DFT results

Compound; Space group; Case; Theory; Remark; Result
Cd3Zn2SSe4; Cm; Zn(i)^0, supercell size: 30 atoms, reference: pure elements; r²SCAN+D3(BJ)-ATM; doubtful: it includes the strain energy of another functional's geometry; E_form 2.21 eV
Zn3V2O8; Cmce; Ca substituting for V, 1 in 4; PBEsol+U; doubtful: the moment doesn't fit the electron count, so bands are partly filled on this k-mesh; "net spin magnetisation per cell 2.5 μB; largest atomic spin magnetic moment 0.772 μB"
ZrNiSi2; Cmcm; -; GGA-PBEsol; doubtful: it relaxed to a cell whose proportions differ from the given one's by over 8%; average DOS within approximately ±0.4 eV of the Fermi level 0.248 states/eV per atom
LaY2Cu; P4/mmm; (110) slab, 9.9 Å thin film; GGA-PBEsol; -; specific surface energy 0.96 J m⁻²
Mg2NiBr6; C2/m; -; HSE03; doubtful; hole effective mass mh* harmonically averaged over directions 1.035 m₀
SrMgAgAl2; Imm2; -; PET-OMat-S (machine-learned potential); -; lowest zone-center optical phonon frequency (negative if imaginary) 88.54 cm⁻¹
Ba2AuP; R3m; S(P), substituted fraction x = 1/7; PBEsol+D3; doubtful; "net spin magnetisation per cell 0.212 μB; largest atomic spin magnetic moment 0.012 μB"
Si2GeN4; P2_1/m; (010) slab, 5.9 Å thin film; r²SCAN; -; electron affinity 4.39 eV
SrAlGaS4; I222; -; DFT-LDA; -; cell volume per atom 22.0 A^3/atom
Ir3CuAl4; P4/mmm; -; HSE; doubtful: it includes the strain energy of another functional's geometry; formation energy -0.93 eV atom⁻¹
IrPd3; I4/mmm; neutral Ir vacancy, 32-atom cell, Ir-rich; r²SCAN; -; E_form 0.41 eV
CoPTe; Pca2_1; (100) slab, 5.8 Å thin film; r²SCAN; -; calculated Eg^dir 0.392 eV